Simulation summary

formula & space group & case & theory & work function Φ [eV] \\
\hline
Ti-Mn-Sn compound Ti$_7$Mn$_8$Sn$_5$ & I4/m, #87 & (120) slab & r2SCAN & 4.2 \\